| compound | symmetry | case | method | remark | electron affinity [eV] | experiment |
|---|---|---|---|---|---|---|
| ScInS2 | P63/mmc | (11-20) surface, 9.2 Å film | HSEsol | - | 2.78 | - |
| rhombohedral CdS(11-20) surface | R3m, no. 160 | film 8.2 angstroms in thickness | MS2 | - | 4.07 | CdS (P63mc): electron affinity = 4.5 eV (n-type) |
| monoclinic In2B2As3Sb(010) surface | Cm, no. 8 | film 7.4 angstroms in thickness | DFT-r2SCAN | - | 4.28 | - |
| tetragonal Be2Y2SiO7(100) surface | P-421m, no. 113 | film 3.6 angstroms in thickness | DFT-HSE06 | - | 1.83 | - |
| tetragonal RbNa2NiO2(100) surface | I4/mmm, no. 139 | film 4.6 angstroms in thickness | DFT-r2SCAN | - | 1.46 | - |
| tetragonal PrSF(100) surface | P4/nmm, no. 129 | film 5.8 angstroms in thickness | HSEsol | doubtful | 3.21 | - |
| PbF3 | - | (001) film, about 9 Å thick, with Br for the outermost F | DFT-PBEsol | - | 5.47 | - |
| NbVO5 | P21/m | (010) surface, 5.5 Å film | r2SCAN+D3(BJ) | - | 4.94 | - |